Simulation summary

Ru substituting for one W atom at a depth of 4.6 Å in W(100) / r2SCAN+rVV10 on rescaled rev-vdW-DF2 geometries (remark: the same calculation in rev-vdW-DF2 missed its lab check on pure metals) / substitution energy E_sub (Ru on the W site, elemental solid reference states): 0.62 eV
c-silicon, substitutional nitrogen complexed with fluorine in an interstitial position (N_Si–F_i), charge 0, C1 but nearly Cs symmetry, local vibrational mode: the highest of 3, mainly a stretch of Si-F / PBEsol at r2SCAN's lattice / harmonic wavenumber for a supercell of 64 lattice sites with single-k-point sampling: 791 1/cm
ScAl7N8 (Cm), P on Al's site, an ordered alloy, on the 2a site with 4 N neighbours at a mean 1.91 Å / r2SCAN with HSE06 band edges (remark: a charge may not be stable; an unsure finite-size correction; the host's gap may be too narrow) / trap level E_t − E_v (-4/-2): 5.23 eV / trap depth E_c − E_t (-4/-2): 0.11 eV
gaseous Ga(C3H9As)Cl3 (C3H9As has SMILES C[As](C)C), from the crystal with space group P21/m, 2 formula units per primitive cell / rev-vdW-DF2 / dipole moment: 8.12 D / lowest harmonic vibrational wavenumber: 17 1/cm / mean bond length ⟨d(Ga–Cl)⟩: 2.175 angstrom / mean bond length ⟨d(Ga–As)⟩: 2.495 angstrom
neutral hydrolysis of the Si–O bond in the Zr silicate model cluster Si(OH)3-OZr(OH)3 in water, 3 additional explicit water molecules, pure water, associative mechanism / ωB97M-V/C-PCM//B3LYP-D4 (remark: this method missed its lab check; includes the metal's uptake of water; the metal may hold too few waters; forms with a further bridge, which can be much lower, were left out) / Gibbs energy change ΔG for forming the prereaction complex from the separated reactants at 25 °C: -67.4 kJ mol⁻¹ / G_rel of the Si–O bond-forming, H-transfer transition state TS1 (25 °C, zero at separated reactants): 21.9 kJ mol⁻¹ / G(adduct intermediate) − G(separated reactants) at 25 °C: -10.7 kJ mol⁻¹ / G(TS2) − G(separated reactants) for the Si–O bond-breaking step at 25 °C: 4.4 kJ mol⁻¹ / relative Gibbs energy of the post-reaction complex (25 °C, separated reactants as zero): -34.7 kJ mol⁻¹
gas-phase dissociative ionization e⁻ + GeHMe2 → GeHMe + CH3⁺ + 2 e⁻ / B2GP-PLYP-D3(BJ)//ωB97X-D3(BJ) (remark: not checked against measurements) / thermodynamic threshold energy at 0 K: 11.90 eV
amorphous InGaZnO_x (In/Ga/Zn molar ratio 4/1/1), In atom (bonded to 6 O at 2.12 to 2.31 Å), quenched, defect-free, sample ID 2 / r2SCAN with semicore states (remark: such values missed their lab check, which had only other elements; a learned potential made the glass) / quadrupole coupling constant C_Q of ¹¹⁵In: -205 MHz
OH-terminated α-cristobalite SiO2(101) with 4.9 single Si-OH groups per nm², band of the twist of CH2 bonded to C and Si (mixed with the rock of CH3 bonded to C; the lower in wavenumber of 2 such; one mode per cell) at the reacting site after the step O-H* + Si(nPr)Cl3 → O-Si(nPr)Cl2* + HCl, cell covering 1.6 square nanometres / r2SCAN+rVV10 (remark: the product may have lower forms) / relative contribution of the named vibration to the band: 49 %
pristine (-111) facet of m-HfO2, surface O atom (bonded to Hf, and to W of the adsorbate; 0.6 Å above the adsorbate-free surface's top heavy atom) beside reacted WF6 (split into F5W (on Hf and O) and F (on Hf)), adsorbed at a surface density of 0.76 × 10¹⁴ per cm² / r2SCAN ΔSCF on r2SCAN+rVV10 geometries (remark: its lab check passed, but had no case like this; other products may be lower) / O 1s core ionization energy (relative to the vacuum level of the surface with no adsorbate, calibrated using one experimental peak): 536.02 eV / O 1s BE shift from the substrate signal: 0.54 eV / O 1s core-level shift excluding final-state screening, relative to the same line of the substrate: 0.45 eV / O 1s XPS shift due to final-state effects, measured from the substrate's own peak: 0.09 eV
Al(CH3)2I/Cu(111) / r2SCAN+rVV10//rev-vdW-DF2 (remark: the same calculation in rev-vdW-DF2 missed its lab check on binding energies) / harmonic free energy of adsorption at 10 Pa and 200 °C: -0.74 eV / harmonic free energy of adsorption at 10 Pa and 300 °C: -0.48 eV / harmonic free energy of adsorption at 10 Pa and 400 °C: -0.23 eV
amorphous InGaZnO_x (In/Ga/Zn molar ratio 1/3/6), Zn atom (neighbours O at 1.97, 2.03, 2.07, 2.13 and 2.14 Å; nearest metal Ga at 2.79 Å; 3.32 Å from the defect) at interstitial H (charge 0; as H on metal; nearest metals Zn at 1.8 Å, Zn at 2.4 Å, Ga at 2.7 Å, Ga at 2.8 Å and In at 3.3 Å) / HSE06 on r2SCAN geometries (remark: a learned potential made the glass; the structure isn't a minimum in HSE06; this form is never the stable one in HSE06) / l = 0 component of the spin population in the atom's PAW augmentation sphere: -0.001 electrons / p-projected spin density integrated over the atomic PAW sphere: 0.000 electrons / d-orbital spin population in the atom's PAW sphere: 0.000 electrons
second intermediate in the aqueous cleavage of the Hf-N bond of Hf(NH2)3-NHHf(NH2)3 (a cluster model of a nitrogen-rich nitride of Hf) by H2O2 (keeping its O-O bond), 3 further explicit waters, etchant at 1 mol/L, a path on which the metal first binds the new group; at this point: with the bond whole and a new group other than water on the metal / ωB97M-V/SMD//B3LYP-D4 / Hf(central)–N(leaving) Wiberg index: 0.42 / net atomic charge of the hafnium centre from intrinsic atomic orbitals: 1.56 e / q_IAO(leaving N): -0.96 e